crystal; space group; case; functional; theoretical min. direct gap [eV]; measured
GeSiO₄; I4₁md, No. 109; -; HSE06@PBE; 4.991; -
Cd₂SSe; P3m1, No. 156; +0.75% biaxial strain in the (11-20) plane; DFT-PBEsol; 0.570; -
HfSi₃C₄; P-4m2, No. 115; on the lattice of TiSi3C4; DFT-PBEsol; 0.754; -
wurtzite carborundum; -; -; GW (G0W0@LDA); 4.965; SiC (cubic, F-43m): smallest direct gap = 6.0 eV (300 K)